Computed values

Task: estimate the r2SCAN result for the W_Hf-V_O associate in monoclinic HfO2 (O site in a shell of 4 Hf, mean radius 2.20 Å, charge states 0 and -1 with net moments of 2 μB and 3 μB respectively, the -1 state being metastable) (remark: from an extrapolated curve; such values missed their lab check).
Answer: relaxation energy in charge state -1, from the equilibrium geometry of charge state 0 0.69 eV and Huang–Rhys S of the final charge state -1 after a vertical transition at the geometry of charge state 0 20

Q: What does HSE06 give for N_i in α-Al2O3 (spin state with total moment 1 μB for defect charge +2 and 2 μB for defect charge +1) (remark: the same atoms are lower as another defect; from an extrapolated curve; such values missed their lab check)?
A: The relaxation energy in charge state +1, from the equilibrium geometry of charge state +2 is 5.87 eV.

Q: What does r2SCAN give for S on O's site next to Sn on Si's site in alpha-quartz SiO2 (P3221) (net spin 1 μB at charge +3 and 0 μB at charge +2, in a metastable form at charge +3) (remark: it has rearranged away from the named sites; one charge is never the lowest (negative U); an unsure charge correction; one charge would lose its carrier to a band; from an extrapolated curve; such values missed their lab check)?
A: The relaxation energy in charge state +3, from the equilibrium geometry of charge state +2 is 0.93 eV and the Huang–Rhys S of the final charge state +3 after a vertical transition at the geometry of charge state +2 is 31.

Task: estimate the HSE06 result for the Se_Si-Sn_Si associate in diamond cubic Si (spin state with total moment 1 μB for defect charge +1 and 0 μB for defect charge 0) (remark: such values missed their lab check).
Answer: relaxation energy in charge state +1, from the equilibrium geometry of charge state 0 0.02 eV, Huang–Rhys S of the final charge state +1 after a vertical transition at the geometry of charge state 0 0.60, energy of the effective phonon mode at charge +1, 1D configuration coordinate for the +1/0 transition 30 meV, relaxation energy in charge state 0, from the equilibrium geometry of charge state +1 0.02 eV, Huang–Rhys S of the final charge state 0 after a vertical transition at the geometry of charge state +1 0.58 and energy of the effective phonon mode at charge 0, 1D configuration coordinate for the +1/0 transition 30 meV